{"formula": "GeSiS4", "sg": "I-4", "case": "n-type conduction", "xc": "r²SCAN + SOC", "thermopower S with 1e+18 carriers/cm³ at 300 K [uV/K]": -504, "thermopower S with 1e+19 carriers/cm³ at 300 K [uV/K]": -308, "thermopower S with 1e+20 carriers/cm³ at 300 K [uV/K]": -131, "thermopower S with 1e+21 carriers/cm³ at 300 K [uV/K]": -37}
{"formula": "Sr2CaAlO4F", "sg": "Fmmm", "xc": "DFT-r2SCAN", "r.m.s. amplitude of vibration of strontium parallel to the a axis at 298 K [Å]": 0.079, "root mean square displacement (RMSD) of Sr along the crystallographic b axis at 298 K [Å]": 0.083, "rms displacement of Sr along c at 298 K [Å]": 0.079, "r.m.s. amplitude of vibration of calcium parallel to the a axis at 298 K [Å]": 0.072, "root mean square displacement (RMSD) of Ca along the crystallographic b axis at 298 K [Å]": 0.085, "rms displacement of Ca along c at 298 K [Å]": 0.082}